r2SCAN gives AlB2-type CaGa₂ (#191) a transport spin polarisation Pt (negative for minority spin) of 0.0 %, a lowest Drude plasma frequency in any crystal direction of 4.34 eV, a max. eigenvalue of the ωp tensor of 4.56 eV, a ρλ of 16.4 10⁻¹⁶ Ω m², a ρλ along the best axis of 15.9 10⁻¹⁶ Ω m² and a highest ρλ among the transport axes of 16.6 10⁻¹⁶ Ω m².
r2SCAN gives CsPt3Pb4 (R-3m) a transport spin polarisation Pt (negative for minority spin) of 0.0 %, a lowest Drude plasma frequency in any crystal direction of 0.88 eV, a max. eigenvalue of the ωp tensor of 3.30 eV, a ρλ of 35.2 10⁻¹⁶ Ω m², a ρλ along the best axis of 24.4 10⁻¹⁶ Ω m² and a highest ρλ among the transport axes of 295.4 10⁻¹⁶ Ω m².